Computed values

formula	space group	method	remark	alloy formation enthalpy from the C2/m parent compounds GaAlP₂ and GaInP₂ [meV/atom]
monoclinic ordered Ga₀.₅Al₀.₂₅In₀.₂₅P	Cm, monoclinic	HSE06 hybrid DFT	doubtful: it includes the strain energy of another functional's geometry	11.74